## bare β-Si3N4(0001), etch step SF6(g) → F (on 1 Si) + SF5 (on 1 N and 1 Si) (SF6 breaking its S-F bond), 1.50 nm² cell
r2SCAN+rVV10 results
remark: the surface is metastable, as it has a lower form
change in supercell dipole along the outward surface normal, from the pre-reaction surface to the post-reaction surface free of gaseous products: 0.14 e Å